Simulation summary

| crystal | space group | case | theory | remark | result | measured |
|---|---|---|---|---|---|---|
| ZrSn3Se3S5 | P1 | - | r2SCAN+D3(BJ) | - | average distance from S to its 3 nearest neighbors 2.585 angstrom | - |
| wurtzite AlSb | P63mc | (11-20) surface, 6.5 Å film | PBEsol+D3(BJ) | doubtful: it includes the strain energy of another functional's geometry | surface energy per unit area 0.8 J m-2 | - |
| Mg6Zn2Te7Se | Imm2 | - | r2SCAN meta-GGA | doubtful: the cell and its end members may not have kept one structure | Mg<sub>3</sub>ZnTe<sub>4</sub>–Mg<sub>3</sub>ZnSe<sub>4</sub> mixing energy (Cmmm endmembers as reference) -3.438 meV/atom | - |
| YSc4N5 | R-3m | C substituting for N (site 3 of 3), 6.67% C | revTPSS | doubtful | net μ<sub>spin</sub> per cell 0.049 Bohr magnetons; maximum local spin moment 0.011 Bohr magnetons | - |
| HfVGe(001) surface | I4/mmm | 21.6 Å film | DFT (PBE) | - | surface energy per unit area 1.9 J m-2 | - |
| Z-phase NbCrN | - | Mo<sub>Cr</sub>, 1 in 8 | DFT (PBE) | - | DOS within ~0.4 eV of E<sub>F</sub> 0.394 states/eV per atom | - |
| thallium lead iodide | Cmcm | Al<sub>Pb</sub>, 1 in 6 | r2SCAN meta-GGA | - | calculated widest DOS gap near the Fermi level E<sub>F</sub> 1.545 eV; calculated energy of the lowest unoccupied state relative to the highest occupied state 0.000 eV | undoped TlPbI3 (Cmcm): band gap 2.3 eV (indirect) |
| Co2P | Pnma | (001) surface, 9.8 Å film | PBE+rVV10L | - | DOS within ~0.2 eV of E<sub>F</sub> 1.244 states/eV per atom | - |
| silica | Cc | - | DFT (PBE) | - | min. internuclear distance 1.616 angstrom | - |
| Sc<sub>4</sub>AlInN<sub>6</sub>(010) surface | C2/m | 14.1 Å film | DFT (PBE) | - | E<sub>vac</sub> − E<sub>CBM</sub> 2.9 eV | - |
| Cs<sub>2</sub>MnTe<sub>2</sub> | C2/c | neutral H<sub>i</sub>, 30-atom cell, from the pure elements | DFT (PBE) | - | E<sub>f</sub> 0.8 eV | - |
| wurtzite MgTe | P63mc | - | WC | - | calculated direct band gap 2.241 eV | band gap 3.49 eV (β, wurtzite, direct) |
| tetragonal thallium indium diselenide(101) surface | I4/mcm | 10.4 Å film | DFT (PBE) | - | ionization potential 4.8 eV | - |
| MnCoB<sub>4</sub>(110) surface | Pmm2 | 9.4 Å film | DFT-LDA | - | DOS within ~0.2 eV of E<sub>F</sub> 0.395 states/eV per atom | - |
| InAlO3 | R3c | - | SevenNet-l3i5+D3(BJ) (machine-learned potential) | - | modulus of rigidity (Hill average) 97.27 GPa; Young's modulus E in the Hill approximation 245.9 GPa; C11 363.2 GPa; C12 151.6 GPa; C13 86.83 GPa; C33 240.1 GPa | - |
| wurtzite indium phosphide | - | neutral V<sub>In</sub>, 36-atom cell, In-rich | PET-OMat-S+D3(BJ) (machine-learned potential) | - | E<sub>f</sub> 4.2 eV | - |
| YScAl<sub>2</sub>N<sub>4</sub>(11-20) surface | R-3m | 7.8 Å film | MACE-MPA-0+D3(BJ) (machine-learned potential) | - | surface energy per unit area 2.5 J m-2 | - |
| sulvanite-type Cu3TaSe4 | P-43m | - | r2SCAN meta-GGA | - | ΔH<sub>f</sub> -0.6 eV atom⁻¹ | - |
| ScNbO4 | Pc | - | DFT (PBEsol) | - | ΔH<sub>f</sub> -3.2 eV atom⁻¹ | - |
| CdHgBe<sub>3</sub>Se<sub>5</sub> | Imm2 | neutral Se<sub>Hg</sub>, 50-atom cell | DFT (PBE) | - | mean outward relaxation of the nearest neighbours around the defect 0.060 angstrom; largest displacement magnitude among host-lattice atoms 0.335 angstrom | - |
| Ir<sub>2</sub>RuFe<sub>6</sub>Ni<sub>3</sub> | Cmmm | - | DFT (PBEsol) | - | average distance from Ir to its 10 nearest neighbors 2.567 angstrom | - |
| ZrTiS<sub>2</sub>(110) surface | P4mm | 7.4 Å film | DFT (PBEsol) | - | nearest-neighbor distance averaged over all atoms 2.421 angstrom; slab thickness d between the centres of the outermost atoms 5.456 angstrom; min. internuclear distance 2.270 angstrom | - |
| anti-CdI2-type tantalum hemicarbide(10-10) surface | - | 5.4 Å film | SevenNet-0 (machine-learned potential) | - | surface energy per unit area 3.1 J m-2 | - |
| aluminum tantalate | C2/m | - | DFT (PBE) | doubtful: it includes the strain energy of another functional's geometry | ΔH<sub>f</sub> -2.9 eV atom⁻¹ | - |